Calculated properties

Task: estimate the r2SCAN+rVV10 result for wurtzite AlN with Hf on 6.25% of the cation sites and compensating vacancies on 2.08% of the cation sites ((0001) film at +1% biaxial strain, one quasi-random Al44Hf3N48 cell, single domain).
Answer: e33 (clamped-ion) -0.40 C/m², internal-strain term of e33 2.35 C/m² and clamped-ion elastic stiffness constant c33 436 GPa

Q: What does HSE06 hybrid DFT give for Mg-site Mn in magnesia (space group Fm-3m, No. 225) (neutral, 5 unpaired electrons)?
A: The nearest-neighbor Mn–O distance (6 O atoms) is 2.15 Å and the radial force constant k$_r$ between Mn and each of its 6 nearest O neighbours is 2.6 eV/Å².

Q: What does DFT (PBEsol) give for a single Ru adatom on Cu(100) with 0.25 ML Zn substituted into the top layer (remark: the same calculation in r2SCAN+rVV10 missed its lab check on metal adatoms; the added element's arrangement is assumed)?
A: The adatom adsorption energy, E$_{ads}$ = E(slab+atom) − E(slab) − E(atom) is -4.555 eV.

Task: estimate the rev-vdW-DF2 result for W(110) with adsorbed BH$_2$Cl (remark: this method missed its lab check).
Answer: adsorbate binding energy (negative = attractive) -2.87 eV and E$_{form}$ (ref. BH$_3$(g), HCl(g), H$_2$(g)) -3.82 eV

Q: What does RPBE//rev-vdW-DF2 give for *NH$_2$ → *NH + *H on t-MoSi$_2$(112) (tetragonal phase, Si-terminated) (remark: not checked against measurements)?
A: The energy change of the surface reaction, each species adsorbed on its own is 0.11 eV.

Q: What does r2SCAN+rVV10 give for a zero-bias junction of FE ZrO$_2$(001) (Pca2_1) with N-terminated MoN(0001) on both sides (8 cation planes thick, NiAs-type MoN strained to fit the film, abrupt single-domain model, polarization counted from cubic fluorite) (remark: not checked against measurements; the electrode is strained by up to 7.6%; an electrode reconstructed)?
A: The zero-field P$_z$ of the mid-film structure (cubic fluorite reference) is 74.4 μC/cm2, the electric flux density at the center of the film is 78.5 μC/cm2 and the out-of-plane lattice strain in the center of the film relative to bulk under the same in-plane strain is -0.8 %.

Task: estimate the HSE06 hybrid DFT result for a N antisite on the O site adjacent to an O vacancy defect in sinoite (disilicon dinitride oxide) (charge +2, spin 1/2, about Cs symmetry, nucleus: N with 3 Si at 1.71 to 1.73 Å, 2.67 Å from the atom with the most spin, mean of 2 alike).
Answer: ¹⁴N isotropic hyperfine coupling constant 8.80 MHz, axial part b of the ¹⁴N hyperfine interaction (A∥ = a$_{iso}$ + 2b) 3.07 MHz, ¹⁴N nuclear quadrupole coupling constant -1.95 MHz, η 0.03, spin density integrated over the atom's Voronoi cell 0.053 electrons and s-projected spin magnetization within the atom's PAW sphere 0.004 electrons

Q: What does r2SCAN meta-GGA give for the H-O pair (interstitial H and O off-centre on a vacant Ir site) in Ir (space group Fm-3m) (108-site supercell) (remark: not checked against measurements; may include binding to the vacancy beside O)?
A: The maximum binding energy among the configurations examined (attraction positive) is 0.988 eV.